First-principles data

When Al2PbZrO6 [R3] (R3 order with 50% unlike pairs) is calculated with SevenNet-l3i5 (machine-learned potential), the cell volume per atom is 12 Å3/atom. When the Cu-Sn compound Cu2Sn [P63/mmc] is calculated with HSE06 (remark: doubtful: it includes the strain energy of another functional's geometry), the E_form is 0.1 eV per atom. When Zr2PtNi [Amm2] is calculated with PBEsol, the average DOS within approximately ±0.2 eV of the Fermi level is 0.622 states/eV per atom and the mean carrier speed at the Fermi energy is 3.476 10⁵ m/s. We ran PBEsol on inverse perovskite LiBaH3 and found that its calculated VBM–CBM gap is 2.1 eV.